When the initial uptake of bis(tert-butylimido)bis(dimethylamido)molybdenum after the inhibitor pyridine (100 Pa; a layer with a one-molecule gap in each cell wherever it stays) on bare Mo(110) versus amorphous Si3N4 with 4.3 NH2 and 4.3 NH per nm² (precursor at 10 Pa) is calculated with transition-state theory on r2SCAN+rVV10 (no better than guessing on published processes) (remark: this method missed its lab check on sticking probabilities; first steps on ideal surfaces, not a film's selectivity; one patch of a glass that a learned potential made; the limits are for a further step that takes 1 s or no time; the slab has a lower form; this approach missed its lab check on selectivity; uptake on Mo(110) is rough), the lower limit of log10 of the uptake rate on Mo(110) over that on Si3N4 (150 °C) is -21.7, the lower limit of log10 of the uptake rate on Mo(110) over that on Si3N4 (250 °C) is -17.8, the lower limit of log10 of the uptake rate on Mo(110) over that on Si3N4 (350 °C) is -15.6, the upper limit of log10 of the uptake rate on Mo(110) over that on Si3N4 (150 °C) is -16.5, the upper limit of log10 of the uptake rate on Mo(110) over that on Si3N4 (250 °C) is -13.5 and the upper limit of log10 of the uptake rate on Mo(110) over that on Si3N4 (350 °C) is -11.5.